Calculated properties

Crystal  Space group  Case  Method  Remark  Result
the reaction Ti(CH3CH(CH3)O)4(g) + 4 SiH3Cl(g) → TiSi2(s) + 4 CH3C(CH3)O(g) + 2 SiCl2(g) + 8 H2(g)  -  -  ωB97M-V with measured sublimation enthalpies and rev-vdW-DF2's formation energy of the solid  this method missed its lab check  Δ$_r$H(298 K) 6.78 eV
Cl/Si(111) (initially one Cl atop each surface Si) with 0.9 × 10¹⁴ cm⁻² of the Cl replaced by F  -  recoil ejection of F from the surface, single trajectory, F bonded to 1 surface Si atom and 0.46 Å lower than the highest atom, given 6.7 eV of kinetic energy along the outward normal, 1.15 nm² supercell, T = 0 K  r2SCAN molecular dynamics  -  potential energy change ΔV at 6.87 fs along the trajectory 1.73 eV; potential energy change ΔV at 15.3 fs along the trajectory 3.46 eV; potential energy change ΔV at 24.22 fs along the trajectory 4.48 eV; potential energy change ΔV at 37.98 fs along the trajectory 5.32 eV; potential energy change ΔV at 55.1 fs along the trajectory 5.74 eV; potential energy change ΔV at 71.22 fs along the trajectory 5.82 eV
amorphous 1:1:4 indium-gallium-zinc oxide  -  O vacancy with one H 2.5 Å away (charge 0; as H on metal; the missing O was bonded to 1 In, 1 Ga and 2 Zn; the metals nearest to the vacant site are Ga at 1.8 Å, Zn at 2.1 Å, In at 2.4 Å, Zn at 2.5 Å and Ga at 3.3 Å)  LAK on r2SCAN geometries  not checked against measurements; a learned potential made the glass; this form is never the stable one in HSE06  standard deviation of the full EPR spectrum due to In, Ga and H hyperfine splittings 72.4 mT; overall ESR hyperfine broadening from In, Ga and H nuclei (standard deviation σ, single dominant nucleus excluded) 8.2 mT; spin participation ratio (as a fraction of a cell of about 160 atoms) 0.044
five-coordinate site of FeF$_3$(01$\bar{1}$2)  -  top Fe atom (originally bonded to 5 F) carrying 1 Br (the surface has 1 F fewer), 1.33 nm² surface cell  r2SCAN+rVV10  a state may be metastable  Bader atomic charge of Fe 2.02 e; Δz of the Fe atom (positive outward) 0.14 Å; shortest bond distance from the Fe atom to the surface 1.90 Å; N$_b$(Fe–surface), remaining 5
gas-phase dissociation WF5(SMe)⁺ → WF5 + SMe⁺ (rearranged)  -  -  ωB97M-V//ωB97X-D3(BJ)  not checked against measurements; far from the other functionals  energy of dissociation at 0 K 0.62 eV
amorphous 1:2:1 indium-gallium-zinc oxide  -  O atom (bonded to 1 In and 2 Ga; to 2 In and 2 Ga without the defect; 3.30 Å from the defect) at an O vacancy (charge 0; the missing O was bonded to 1 In and 2 Ga; nearest metals Ga at 1.4 Å, Ga at 1.5 Å, In at 3.3 Å, In at 3.4 Å and Ga at 3.5 Å)  r²SCAN  not checked against measurements; a learned potential made the glass; includes a lasting rearrangement of the glass; with the core hole its sign may differ  O 1s XPS binding energy shift (initial-state approximation) referenced to the mean of all O sites in the defect-free film 0.61 eV; O 1s binding energy shift in the initial-state approximation, relative to the same atom without the defect -0.06 eV
amorphous gallium-zinc oxide (1:5 Ga:Zn)  -  Zn atom (bonded to 5 O; 3.25 Å from the defect) at an O vacancy with one H 2.3 Å away (charge -1; as H on metal; the missing O was bonded to 1 Ga and 3 Zn; the metals nearest to the vacant site are Zn at 1.3 Å, Ga at 1.5 Å, Zn at 2.0 Å, Zn at 2.4 Å and Zn at 3.5 Å)  r²SCAN  such values missed their lab check; a learned potential made the glass; metals trap two of the electrons, and in HSE06 such forms are almost never as stable as charge +1  ⁶⁷Zn C_Q -13.2 MHz; EFG asymmetry parameter η 0.68
amorphous 2:3:1 indium-gallium-zinc oxide  -  Zn atom (bonded to 4 O; to 5 O without the defect; 2.37 Å from the defect) at an O vacancy (charge 0; the missing O was bonded to 2 In, 1 Ga and 1 Zn; nearest metals In at 1.9 Å, Ga at 2.2 Å, Zn at 2.4 Å, In at 2.8 Å and Ga at 3.5 Å)  r²SCAN  not checked against measurements; a learned potential made the glass; with the core hole its sign may differ  Zn 1s XPS binding energy shift (initial-state approximation) referenced to the mean of all Zn sites in the defect-free film 0.13 eV; Zn 1s binding energy shift in the initial-state approximation, relative to the same atom without the defect 0.58 eV
interstitial C near the interface of SiO2 on 4H-SiC(1-100)  -  1.0 Å into the amorphous SiO2 from interface 2, bonded to 1 C + 3 Si at charge +2, bonded to 1 C + 2 Si at charge -2  r²SCAN  one site in one model; includes a wider rearrangement of the stack; the defect moves or rebonds away from this site; not converged with the cell's size; the same calculation in HSE06 missed its lab check  effective U for charge state 0 3.78 eV
an In vacancy near the interface of Al2O3 on In-terminated InP(001)  -  0.2 Å into the InP from interface 1, the upper cation-terminated (001) face of InP against Al2O3, at a site bonded to 3 O + 2 P  HSE  one site in one model; one charge is only metastable; the defect moves or rebonds away from this site; includes a wider rearrangement of the stack; this method missed its lab check  +3/+2 CTL relative to the InP VBM 1.67 eV; trap depth below the InP conduction band edge, +3/+2 transition -0.34 eV; ε(+3/+2) − E$_{VBM}$, a-Al$_2$O$_3$ 3.38 eV; trap level (+3/+2) below E$_C$ of a-Al$_2$O$_3$ 2.06 eV; +1/0 CTL relative to the InP VBM 3.26 eV; trap depth below the InP conduction band edge, +1/0 transition -1.94 eV
reaction Ir(C2H4)2(acac)* → Ir(CH3C(O)CHC(CH2)O)(C2H4)2* + H* on Ir(100)  -  acac: acetylacetonate  harmonic transition-state theory on RPBE//rev-vdW-DF2  a bond is so stretched that an adsorbate may be little more than its pieces; it probably has a faster way to split  base-10 logarithm of the per-site reverse rate constant in s⁻¹ at 300 °C and unit coverages -2.6
fluorinated ($\bar{1}$11)-oriented slab of monoclinic HfO$_2$ with 18.3 × 10¹⁴ fluorine atoms per cm²  -  reaction HfBr3* + F* + SiBr4(g) → HfBr4* + SiFBr3(g) at a top Hf atom (originally bonded to 6 F; already out on the surface, 6.3 Å from its lattice site), for a reconstructed variant of the surface, lateral cell area 1.31 nm²  r2SCAN+rVV10  not checked against measurements; a state may be metastable; the surface has many rebuilt forms, and lower ones may exist; the surface is metastable, as it has a lower form  reaction energy ΔE for taking up the ligand 0.01 eV
pentane-2,4-dionate on the Pt(111) surface  -  1.69 nm² cell, acac: acetylacetonate  RPBE//rev-vdW-DF2  not checked against measurements  E$_f$/adsorbate (mean) at 4.1 per nm², gas references CH$_4$, H$_2$O and H$_2$ 7.79 eV; E$_f$/adsorbate (mean) at 5.3 per nm², gas references CH$_4$, H$_2$O and H$_2$ 8.16 eV
isolated-molecule (gas-phase) reaction Hf(N(CH$_3$)$_2$)4 + HCOOH → Hf(N(CH$_3$)$_2$)3(HCOO) + HN(CH$_3$)$_2$  -  -  ωB97M-V//ωB97X-D3(BJ)  this method missed its lab check on transition metals' reaction enthalpies  heat of reaction ΔH at 298 K -110.8 kJ mol⁻¹; ΔG$_{rxn}$ (100 °C, 1 bar) -106.4 kJ mol⁻¹; ΔG$_{rxn}$ (200 °C, 1 bar) -106.2 kJ mol⁻¹; ΔG$_{rxn}$ (300 °C, 1 bar) -106.2 kJ mol⁻¹; ΔG$_{rxn}$ (400 °C, 1 bar) -106.4 kJ mol⁻¹
Hf$_2$Si$_2$O$_5$N$_2$ with an amorphous structure  -  reaction Si-N + HBr → Si-Br + H-N of one molecule with one Si-N bond, at one 1.78 Å bond picked for a low product and as typical, with the attacked Si bonded to 3 O and 1 N, and the leaving N to 3 Si at angles of 116° and 120° to the bond  r2SCAN+rVV10  not checked against measurements; a learned potential made the glass; other bonds change too; the search is unsure in glasses with a metal  energy of the pre-reaction complex relative to the gas-phase molecule and the bare glass 2.50 eV
α-cristobalite SiO2(101) with 2.4 OSiMe3 and 2.4 OH per nm²  -  Si atom (bonded to 2 H, and to O of the surface) of intact adsorbed SiH2, coverage 0.61 per nm²  PBEsol ΔSCF on r2SCAN+rVV10 geometries  not checked against measurements; one of several forms of this termination; at best metastable, as a reacted form is lower  ΔE$_B$(Si 2p3/2) relative to Si bound to 2 H in SiH$_2$(g) -3.29 eV
Si dangling bond with three N back-bonds plus an added O atom near the interface between Si$_3$N$_4$ and the polar faces of GaN  -  interface 2 between GaN (N face, (000$\bar{1}$)) and amorphous Si$_3$N$_4$, 1.0 Å into the Si$_3$N$_4$  HISS  one site in one model; a metastable level in HSE06; a lower structure may be missing; the passivant also bonds to other atoms; the same calculation in HSE06 missed its lab check  0/-1 CTL relative to the GaN VBM 1.07 eV
gas-phase ion-pair formation e⁻ + Sn(tBu)(NMe2) → Sn(tBu)⁻ + NMe2⁺ (rearranged) + e⁻  -  -  ωB97M-V//ωB97X-D3(BJ)  not checked against measurements  minimum energy thermochemically required for the reaction at 0 K 7.38 eV
wurtzite AlN  No. 186  Si dopant on an Al site adjacent to a B dopant on an Al site (SiAl–BAl), charge 0, C1 symmetry, local vibrational mode: the 2nd highest of 3, mostly of atoms other than the defect's B and Si, in a phonon gap  r²SCAN  its lab check passed, but had no case like this  harmonic wavenumber ν̃ 606 cm-1; harmonic vibrational frequency with the defect's ¹¹B replaced by ¹⁰B 607 cm-1
amorphous In-Ga oxide (In:Ga = 1:5)  -  O atom (bonded to 1 In and 2 Ga; 2.55 Å from the defect) at interstitial H (charge -1; as H on metal; nearest metals Ga at 1.5 Å, Ga at 2.3 Å, Ga at 2.9 Å, Ga at 3.3 Å and In at 3.4 Å)  r²SCAN  not checked against measurements; a learned potential made the glass; usually not the lowest form at this charge; without the cell's charged background, about 0.2 eV higher per unit of positive charge; with the core hole its sign may differ  O 1s XPS binding energy shift (initial-state approximation) referenced to the mean of all O sites in the defect-free film -0.12 eV; O 1s binding energy shift in the initial-state approximation, relative to the same atom without the defect -0.38 eV
an extra Ar atom in amorphous TiSi  -  mean over cells, most stable site half filled in equilibrium with ideal Ar gas  PBEsol on rescaled r2SCAN geometries  not checked against measurements; a site's energy may be too low, if the glass itself settled; a most stable site has a host atom moved to another place, and a lower one may have been missed; a learned potential made the glass  log10 gas pressure (bar, 25 °C) 80.9; log10 gas pressure (bar, 100 °C) 66.0; log10 gas pressure (bar, 400 °C) 39.5
the reactant complex of the gas-phase abstraction Ru(CH2CHCH2)2(cod) + H → Ru(cyclo[CH2CH2CHCHCH2CHCHCH])(CH2CHCH2)2 + H2  -  doublet; cod: 1,5-cyclooctadiene  r2SCAN-D4//ωB97X-D3(BJ)  not checked against measurements  ΔH_298 with respect to the isolated reactants -80.0 kJ mol⁻¹
cubic Rh  No. 225  under (110)[1$\bar{1}$0] shear, all other stress components relaxed  r²SCAN  run without spin, though a magnetic state lies lower at the highest stress; past the first instability in r2SCAN  frequency of the softest non-translational phonon mode in a small supercell under 17.5% shear strain (negative values denote imaginary modes) -0.84 THz; frequency of the softest non-translational phonon mode in a small supercell under 21% shear strain (negative values denote imaginary modes) -2.75 THz
tetragonal ZrSiO$_4$  No. 141  N dopant on an O site (NO), net spin moment: 0 μB for charge +5, 1 μB for charge +4, metastable defect configuration for charge +4  DD-r2SCAN  it has rearranged away from the named sites; the same atoms are lower as another defect; an unsure charge correction  (5+/4+) level relative to the valence band maximum 2.65 eV; (5+/4+) level's depth below the conduction band minimum 5.03 eV